Calculated properties

Crystal & Space group & Method & net magnetisation with non-collinear spins allowed [μB per formula unit] \\
\hline
MnTcO3 & R-3 & r2SCAN+U, by a search for non-collinear orders & 2.00 \\
Fe$_{4}$GeO$_{8}$ & P$\bar{6}$m2 & r2SCAN+U, by a search for non-collinear orders & 0.00 \\